First-principles data

fluorinated monoclinic HfO2(001), with 7.6 bridging F per nm², then modified (added HF: 0.9 per nm²), recoil ejection of F from the surface, F knocked outward at 0° to the surface normal, no atom higher, 1 F-Hf bond to the substrate, 1.06 nm² supercell at 0 K / r²SCAN molecular dynamics (remark: not checked against measurements; the fragment may still share charge with the slab where its flight was stopped) / recoil energy at the ejection threshold: 8.02 eV / recoil-threshold to frozen-atom-removal energy ratio: 1.11
BSG oxide with a 4:15 B-to-Si atomic ratio (simulation cell Si30B8O72), reaction Si-O + HCl → Si-Cl + H-O of one molecule with one Si-O bond, scission of a representative 1.62 Å bond, with 4 O around the attacked silicon and 2 Si subtending 130° at the leaving oxygen / r²SCAN+rVV10 (remark: this method missed its lab check on reaction energies; the glass is a bond-switching model) / reaction energy ΔE referenced to the isolated molecule and the bare glass, negative if favorable: 0.73 eV
layered hexagonal (held flat) Zn0.67Mg0.33O with In on 8.33% of the cation sites and compensating vacancies on 4.17% of the cation sites, stress-free, one quasi-random Zn26Mg16In4O48 cell / r²SCAN (remark: not checked against measurements) / lattice parameter a: 3.482 Å / lattice parameter c: 4.365 Å
amorphous In-Ga-Zn-O (In:Ga:Zn = 1:3:6), Zn atom (bonded to 4 O and 1 H; to 4 O without the defect; 1.93 Å from the defect) at interstitial H (charge -1; as H on metal; nearest metals Zn at 1.7 Å, Zn at 1.8 Å, Zn at 1.9 Å, Zn at 2.4 Å and Ga at 3.1 Å) / HSE06 on r²SCAN geometries (remark: such values missed their lab check; a learned potential made the glass; usually not the lowest form at this charge; includes a lasting rearrangement of the glass) / ⁶⁷Zn quadrupole coupling C_Q (eQV_zz/h): -7.4 MHz
gas-phase abstraction Si(CH3)3(N(CH3)2) + CF3 → Si(CH2)(CH3)2(N(CH3)2) + CHF3 / PW6B95-D3(BJ)//ωB97X-D3(BJ) / heat of reaction ΔH at 298 K: -15.6 kJ/mol
zinc blende BAs, H in an interstitial position next to a B vacancy, charge 0, C3v symmetry, local vibrational mode: the 2nd highest of 2, a bend or wag of H across its bond to As, 2-fold degenerate, in a phonon gap / r²SCAN (remark: its lab check passed, but had no case like this) / Δω_harm (H→D at the defect): -126.1 cm^-1 / harmonic isotopic frequency ratio ω_H/ω_D (D substituted for the H atom of the defect): 1.323
amorphous In-Zn-O with In:Zn = 1:2, Zn atom (bonded to 4 O; to 5 O without the defect; 2.35 Å from the defect) at an O vacancy holding two H (charge +2; as one H on metal and a hydroxyl; the missing O was bonded to 2 In and 2 Zn; nearest metals Zn at 1.9 Å, In at 2.4 Å, Zn at 2.7 Å, In at 2.7 Å and Zn at 3.1 Å) / HSE06 on r²SCAN geometries (remark: such values missed their lab check; a learned potential made the glass) / ⁶⁷Zn quadrupole coupling C_Q (eQV_zz/h): 21.0 MHz
amorphous In-Ga-O with In:Ga = 1:5, O atom (bonded to 1 In and 2 Ga; 3.50 Å from the defect) at interstitial H (charge -1; as H on metal; nearest metals Ga at 1.5 Å, Ga at 3.0 Å, Ga at 3.0 Å, Ga at 3.2 Å and Ga at 3.3 Å) / r²SCAN (remark: such values missed their lab check; a learned potential made the glass; usually not the lowest form at this charge) / electric quadrupole coupling constant C_Q of the O-17 nucleus: 5.99 MHz / quadrupolar asymmetry: 0.31